Simulation summary

Calculations on a single B-step kink (close-packed step, triangular microfacet) on (111) of Ir (space group Fm-3m) (non-reconstructed (9 11 5) vicinal model, 6.8 Å between kinks, 7.8 Å terraces) with GGA-PBEsol yield a decrease in kink formation energy upon structural relaxation of 86 meV and a number of missing neighbors within 3.25 Å per kink, in excess of those of the straight step of 1.